Calculated properties

Formula  Case  Method  Remark  p-type SBH, E_F − E_VBM(oxide) [eV]
a stack of monoclinic HfO2(010) between W(110) electrodes with 5.6 more O per nm²  interface 1  GGA-PBEsol  one small model of the interface; the same calculation in HSE06 failed its lab check on electron barriers  3.14
stack of monoclinic ZrO2(010) between TiN(001) electrodes with 5.5 more O per nm²  at interface 2  r²SCAN  one small model of the interface; the same calculation in HSE06 failed its lab check on electron barriers  2.64
TiN/a-HfO2/TiN metal–insulator–metal (MIM) stack with (001) electrode faces  at interface 2  r²SCAN  one small model of the interface; the same calculation in HSE06 failed its lab check on electron barriers  3.70